transition-state theory on HSE06-D3(BJ)//r²SCAN+rVV10 predicts that the reaction O-H* + Hf(NMe2)4 → O-Hf(NMe2)3* + HNMe2 (Hf(NMe2)4 = tetrakis(dimethylamido)hafnium) at a full inhibitor layer of methanesulfonic acid (bound by MeSO3H + OH* → CH3SO3* + H2O; 3.4 per nm²) on amorphous SiO$_2$ with 4.1×10¹⁴ OH/cm² (1.45 nm² supercell, gas pressure 10 Pa) (remark: not checked against measurements; from a constrained structure, not a true saddle; one patch of a glass that a learned potential made; the slab has a lower form; with estimated vibrations) has a log10(net TOF / s⁻¹) at 150 °C, without competing reactions of -17.6, a log10(net TOF / s⁻¹) at 250 °C, without competing reactions of -15.2 and a log10(net TOF / s⁻¹) at 350 °C, without competing reactions of -13.6.